Calculated properties

Within r²SCAN+rVV10//rev-vdW-DF2, Si2H6* + Br* → SiH3SiH2* + HBr* on Si-terminated TaSi2(10-12) with a Br precoverage of 7.9 per nm² (slab area 1.53 × 10⁻¹⁴ cm² per cell) (remark: the same calculation in rev-vdW-DF2 missed its lab check on clean surfaces' barriers; the surface itself rearranges; an adsorbed state may be short-lived; the layer has a lower arrangement that the search missed; the barrier may be too high, as the path starts above the reactants' lowest state; the layer rearranges into a higher form than its reference, and a lower one may exist; may include a further rebuilding of the surface) is found to have an Ea of the reverse step, with the products adsorbed apart as the reference of 1.32 eV.
SiHI2* → SiI2* + H* on F-precovered, Si-terminated Mo3Si(110) (14.8 F/nm²) (slab area 1.35 × 10⁻¹⁴ cm² per cell) was studied in optB88-vdW//rev-vdW-DF2 (remark: the same calculation in rev-vdW-DF2 missed its lab check on clean surfaces' barriers; the surface itself rearranges; the layer rearranges into a lower form than its reference; the layer has a lower arrangement that the search missed; the layer rearranges into a higher form than its reference, and a lower one may exist; may include a further rebuilding of the surface), where its Ea of the reverse step, with the products adsorbed apart as the reference equals 0.89 eV.